Simulation summary

Within rVV10, C6H14As4O4Te2 (space group P-1) is found to have a volume of 15 Å^3/atom.

AgPd2Zn (space group Fm-3m) (started as Fm-3m) was studied in LDA, where its volume equals 14 Å^3/atom.

Within MACE-MPA-0 (machine-learned potential), KP3O8 (space group C2/m) is found to have a volume of 13 Å^3/atom.

Within r²SCAN, CeLaCd3Pb3 (space group P-4m2) is found to have a volume of 27 Å^3/atom.